Computed values

Formula; Space group; Method; Remark; Density of electronic states g(E) within roughly 0.2 eV on either side of the Fermi level [states/eV per atom]
In2B3N4As; Imm2; DFT (LDA); doubtful: the k-mesh, or the interpolation on it, may be too coarse; 0.210
BaRu2GeP; I4mm; r2SCAN-L; -; 0.466